Calculations on the neutral Pd vacancy (V<sub>Pd</sub>) in PdGeTe (space group P2<sub>1</sub>3, cubic) (calculated in a cell of 24 atoms) with DFT-r2SCAN yield an average outward movement of the atoms coordinating the defect site of 0.217 Å and a greatest distance moved by any host atom of 0.595 Å.